formula; symmetry; system; theory; remark; total magnetic moment per cell [μB]
Hf2Fe2Zn; P4/mbm, tetragonal; neutral vacancy on the hafnium sublattice, simulation box of 30 atoms; N12; doubtful; 13.3